DFT results

* aminated monoclinic HfO2(001), with 3.8 bridging NH2 and 3.8 bridging OH per nm², then modified (added HCl: 1.9 per nm²), recoil ejection of HfCl from the surface, one trajectory at a recoil energy of 25.11 eV, collective outward-normal kick to HfCl including bridging ligands, 6 Hf-O and 1 Cl-Hf surface bonds, Hf 3.18 Å below the highest atom, 1.06 nm² cell, 0 K, departing species defined as the kicked atoms and any ligands hanging on them, excluding any that split off: r²SCAN molecular dynamics (remark: may be off, as the trajectory didn't conserve energy well) μ of the departing fragment within its integration spheres at 369.41 fs 0.00 Bohr magnetons, μ of the departing fragment within its integration spheres at 423.79 fs 0.00 Bohr magnetons, μ of the departing fragment within its integration spheres at 479.97 fs 0.00 Bohr magnetons